Calculated properties

Compound; Symmetry; Case; Functional; Remark; Isotropic ⁹¹Zr hyperfine coupling a [MHz]
monoclinic ZrO2; P21/c; S on O's site, charge +1, spin 1/2, on the O site with 3 Zr at a mean 2.09 Å, about C1 symmetry, nucleus: Zr with 6 O at 2.07 to 2.20 Å and 1 S at 2.47 Å, 2.47 Å from the atom with the most spin; r2SCAN on HSE06 geometries; "this charge is never the stable one; the isotropic part is numerically unsure by about 3 MHz; the isotropic part lacks core polarization; in a test radical the isotropic part was over 25% off the all-electron value"; 10.3